Calculated properties

According to optB88-vdW//rev-vdW-DF2, atomic H coadsorbed with a pre-existing F adlayer (15.0 atoms nm⁻²) on Al-terminated Al₃Ti(110) (A = 1.4 nm²) (remark: the same calculation in rev-vdW-DF2 missed its lab check on clean surfaces; the surface itself rearranges; the layer has a lower arrangement that the search missed; may include a further rebuilding of the surface) has a formation energy (against H2(g)) of -0.46 eV and a change in adsorption energy from the clean surface (positive if weaker) of -0.33 eV.
At the DD-PBE0 on HSE06 geometries level, Si_Zr-Ti_Zr in monoclinic ZrO₂ (P2₁/c) (charge -1, spin 1/2, about C1 symmetry, nucleus: O with 1 Ti at 2.06 Å and 3 Zr at 2.18 to 2.31 Å, 2.06 Å from the atom with the most spin) shows an isotropic ¹⁷O hyperfine coupling a of 2.73 MHz, an axial ¹⁷O hyperfine coupling b (A∥ = a + 2b) of -1.46 MHz, a quadrupole coupling eQVzz/h of ¹⁷O of -0.82 MHz and a net spin on the atom (in its Voronoi cell) of 0.009 electrons.
At the r²SCAN on r²SCAN+rVV10 geometries level, the reaction Ta-N + HCl → Ta-Cl + H-N of one molecule with one Ta-N bond in amorphous Ta3N5 (mean over 3 typical bonds) (remark: the same calculation in r2SCAN+rVV10 missed its lab check on reaction energies; a learned potential made the glass; the search is unsure in glasses with a metal; many such bonds gave no path; at some sites the attacked bond doesn't fully break) shows a reaction energy (from the free gas and the empty glass, negative if favourable) of 1.97 eV.
At the RPBE//rev-vdW-DF2 level, splitting of chemisorbed Al(CH₃)₃Cl into adsorbed Al(CH₃)₃ and a chlorine adatom on Al-terminated θ-CuAl₂(001) shows an activation barrier from the adsorbed reactant of 0.65 eV.
At the G0W0@ωB97X-D3(BJ)//ωB97X-D3(BJ) level, gaseous SeI4 (name: selenium tetraiodide) shows a binding energy of occupied level 1 (counted from the highest, with levels of like energy grouped) of 8.6 eV, a binding energy of occupied level 2 (counted from the highest, with levels of like energy grouped) of 9.0 eV, a binding energy of occupied level 3 (counted from the highest, with levels of like energy grouped) of 9.2 eV, a binding energy of occupied level 4 (counted from the highest, with levels of like energy grouped) of 10.6 eV, a binding energy of occupied level 5 (counted from the highest, with levels of like energy grouped) of 11.1 eV and a binding energy of occupied level 6 (counted from the highest, with levels of like energy grouped) of 11.2 eV.
At the detailed balance with unit sticking on rev-vdW-DF2 level, the SiI₄ adsorbate on the Si/Ti-terminated Ti₅Si₃(0001) facet (remark: this method missed its lab check on binding energies; the program warned about an electronic state; some starts fell apart, so it may be short-lived) shows a log10 of the desorption rate constant in s⁻¹ (200 °C) of -7.2, a log10 of the desorption rate constant in s⁻¹ (300 °C) of -3.1 and a log10 of the desorption rate constant in s⁻¹ (400 °C) of -0.2.
At the DD-PBE0 on HSE06 geometries level, S_O in β-Ga₂O₃ (charge +1, spin 1/2, on the O site with 3 Ga at a mean 1.91 Å, about C1 symmetry, nucleus: Ga with 5 O at 1.92 to 2.12 Å and 1 S at 2.32 Å, 2.32 Å from the atom with the most spin) (remark: this charge is never the stable one; the isotropic part lacks core polarization) shows an isotropic ⁶⁹Ga hyperfine coupling a of -36.9 MHz and an axial ⁶⁹Ga hyperfine coupling b (A∥ = a + 2b) of -0.50 MHz.
At the RPBE//rev-vdW-DF2 level, CHCHC adsorbed on Si-terminated Mo5Si3(110) (remark: the same calculation in rev-vdW-DF2 missed its lab check) shows a formation energy (against CH4(g) and H2(g)) of 4.63 eV.
According to r²SCAN, Li_Ga-Mn_Ga in wurtzite GaN (charge -1, Cs symmetry, local vibrational mode: the 6th highest of 7, mostly of atoms other than the defect's Li, in a phonon gap) (remark: its lab check passed, but had no case like this) has a harmonic wavenumber of 403 cm-1 and a harmonic wavenumber (¹⁵N in place of ¹⁴N at an N 2.19 Å from the defect's Li) of 394 cm-1.
At the r²SCAN with semicore states level, an O atom (bonded to 1 In and 3 Ga at 1.86 to 2.31 Å) in amorphous In-Ga-Zn oxide (In:Ga:Zn = 2:3:1) (defect-free, quenched sample 8) (remark: such values missed their lab check; a learned potential made the glass) shows a quadrupole coupling C_Q of ¹⁷O of 3.32 MHz.
At the r²SCAN level, N on O's site next to Si on Zn's site in wurtzite ZnO (P63mc) (charge +1, Cs symmetry, local vibrational mode: the 7th highest of 10, in a phonon gap) shows a share of the mode's kinetic energy (on an O 1.69 Å from the defect's Si, the higher in share of 2 such) of 0.40, a share of the mode's kinetic energy (on an O 1.69 Å from the defect's Si, the lower in share of 2 such) of 0.28, a share of the mode's kinetic energy (on the defect's N) of 0.07, a share of the mode's kinetic energy (on the defect's Si) of 0.05 and a share of the mode's kinetic energy (on a Zn 1.98 Å from the defect's N) of 0.02.
At the HSE level, B_Al-Sc_Al in wurtzite AlN (most stable geometry for each charge state) (remark: not checked against measurements) shows a lowest principal value of the elastic dipole (positive if it expands the crystal) (charge +1, Fermi level at the valence band top) of -3.4 eV, a middle principal value of the elastic dipole (positive if it expands the crystal) (charge +1, Fermi level at the valence band top) of 3.8 eV and a highest principal value of the elastic dipole (positive if it expands the crystal) (charge +1, Fermi level at the valence band top) of 9.5 eV.